Computed values

cubic Sr6SnO8 in Fm-3m, no. 225
functional: PBEsol
lowest optical phonon at the zone centre (negative if imaginary): 72.49 cm⁻¹
mean electronic relative permittivity: 3.652
long-wavelength refractive index (mean over directions): 1.911
birefringence (extraordinary less ordinary index): 0.000